DFT results

At the r2SCAN+rVV10 level, Hf(NMe2)4 on the clean Ta(110) surface (undissociated, 0.81 molecules/nm²) shows a shortest bond from adsorbate C to surface Ta of 2.83 Å, a shortest bond from adsorbate N to surface Ta of 2.27 Å, a largest change in Hf-N bond length on adsorption of 0.142 Å, a largest change in C-N bond length on adsorption of 0.032 Å and a largest change in C-H bond length on adsorption of 0.019 Å.
According to vdW-DF2, HfCp2Cl2 adsorbed on bare θ-TaN(0001), ending in Ta (undissociated, 1.12 molecules/nm²) (remark: partly dissociated, with a bond stretched by over 18%; the surface is metastable, as it has a lower form; at best metastable, as a reacted form is lower in r2SCAN+rVV10) has a shortest bond from adsorbate C to surface Ta of 2.15 Å.
At the rev-vdW-DF2 level, CH2N adsorbed on Al-terminated Al3Ta(110) shows a shortest bond from adsorbate C to surface Ta of 2.46 Å, a shortest bond from adsorbate N to surface Al of 1.88 Å, a shortest bond from adsorbate N to surface Ta of 2.34 Å, a C-H bond length within the adsorbate of 1.10 Å and a C-N bond length within the adsorbate of 1.39 Å.